Simulation summary

Compound & System & Theory & Remark & E$_{slab}$+ads − E$_{slab}$ − E$_{ads}$,free [eV] \\
\hline
α-cristobalite SiO$_2$(101) (4.9 single silanols per nm²) with adsorbed CF$_4$ & adsorbed as the whole molecule, 0.61 per square nanometre & r²SCAN+rVV10 & this method missed its lab check & -0.25 \\